First-principles data

* ZnO(0001) (wurtzite, hydroxylated, 5.6 bridging OH/nm²), surface O atom (bonded to H and 2 Zn; donating an H bond to O; 0.2 Å above the adsorbate-free surface's top heavy atom) beside the adsorbed product of the step O-ZnEt* + H2O2 → O-Zn(OEt)* + H2O (earlier: ZnEt2 binds at O-H and loses Et as C2H6), surface concentration Γ = 0.92 nm⁻²: r²SCAN ΔSCF on r²SCAN+rVV10 geometries (remark: its lab check passed, but had no case like this; the slab has an unscreened polarization field; the product may have lower forms) final-state (screening) contribution to the O 1s binding energy shift from the substrate line 0.73 eV